HfO2 in Pca21, Y on Hf's site, charge 0, spin 1/2, about C1 symmetry, nucleus: Hf with 7 O at 2.02 to 2.22 Å, 2.2 Å from the atom with the most spin by PBEsol on HSE06 geometries (remark: a lower, rearranged state exists; the defect's images may have set the spin's place; the electron may be partly the host's own; the isotropic part lacks core polarization) → ¹⁷⁷Hf isotropic hyperfine parameter a_iso -16.3 MHz, ¹⁷⁷Hf dipolar HFC A_dip (A∥ = A_iso + 2A_dip) -0.36 MHz